Compound; System; Theory; Remark; Electron SBH at the interface on the tail side of the polarization vector [eV]; Electron barrier height for polarization directed toward the interface [eV]; EF − EV at the interface that the polarisation points away from [eV]; Hole Schottky barrier height with polarization pointing toward the interface [eV]
a shorted capacitor of polar (Pca21) Hf0.5Zr0.5O2 (001) between Ta-ended TaN(111) electrodes; 8 cation planes thick, ordered alloy, rock-salt TaN strained to fit the film, abrupt single-domain model, polarization counted from cubic fluorite, with 1/2 O added and 1/2 H added for each outermost cation at its top interface, polarized toward the top interface; r2SCAN+rVV10; "the same calculation in HSE06 missed its lab check; an electrode reconstructed"; 0.99; 1.32; 3.61; 3.29